Calculated properties

With r2SCAN, we obtain for the Ta2NbRh3(001) surface (space group Pmma, orthorhombic) a work function of 4.33 eV.
Calculations on the PdRh2Nb4Se12(20-1) surface (space group C2/m, monoclinic) with r2SCAN+rVV10 yield a work function of 5.34 eV.
With PBEsol, we obtain for the (100) surface of Y4GeSe3 (space group I4/mmm) a work function of 3.00 eV.
Calculations on the Ir2In3(0001) surface (space group P-3m1, trigonal) with r2SCAN yield a work function of 4.37 eV.
Calculations on the (321) surface of Y2CdIn (space group Fm-3m) with r2SCAN yield a work function of 3.45 eV.
With r2SCAN, we obtain for the (100) surface of CaCu2Sn2 (space group P4/nmm) a work function of 4.12 eV.
With r2SCAN, we obtain for the La3B2N4(100) surface (space group Immm, orthorhombic) a work function of 3.01 eV.
Calculations on the ZrAuAl2(221) surface (space group P4/mmm, tetragonal) with r2SCAN yield a work function of 4.07 eV.
With r2SCAN, we obtain for the Mn8Si2B3(011) surface (space group Pmmn, orthorhombic) a work function of 4.59 eV.
With PBEsol, we obtain for the platinum monoboride(01-12) surface (space group R-3m, rhombohedral) a work function of 5.33 eV.
Calculations on the Nb2B3(101) surface (space group Cmcm, orthorhombic) with r2SCAN yield a work function of 4.22 eV.
Calculations on the rock-salt lanthanum monoxide(100) surface (space group Fm-3m, cubic) with r2SCAN yield a work function of 2.47 eV.
Calculations on the (001) surface of NbPtSi (space group Pnma) with r2SCAN yield a work function of 4.51 eV.
Calculations on the Zr4PtGa(211) surface (space group P4/mcc, tetragonal) with r2SCAN yield a work function of 4.04 eV.
With r2SCAN+rVV10, we obtain for the (010) surface of NbPtTe5 (space group Cmcm) a work function of 4.88 eV.
Calculations on the Ni8ZnSi2(123) surface (space group Immm, orthorhombic) (treated as non-magnetic) with r2SCAN yield a work function of 4.96 eV.
Calculations on the (11-20) surface of Mn4Co3 (space group R-3) with r2SCAN yield a work function of 3.90 eV.
With r2SCAN, we obtain for the SrIr2Ge2(001) surface (space group I4/mmm, tetragonal) a work function of 1.66 eV.
With r2SCAN, we obtain for the TaVW(211) surface (space group Imma, orthorhombic) a work function of 4.20 eV.
Calculations on the ZrMn2(10-12) surface (space group P63/mmc, hexagonal) with r2SCAN yield a work function of 3.66 eV.
Calculations on the VCr2B4(112) surface (space group Immm, orthorhombic) with r2SCAN yield a work function of 4.84 eV.
With r2SCAN+rVV10, we obtain for the Nb3S4(11-20) surface (space group P63/m, hexagonal) a work function of 4.75 eV.
Calculations on the Sc3AlC4(001) surface (space group Immm, orthorhombic) with r2SCAN yield a work function of 2.34 eV.
Calculations on the HoAuPb(100) surface (space group F-43m, cubic) with r2SCAN yield a work function of 3.66 eV.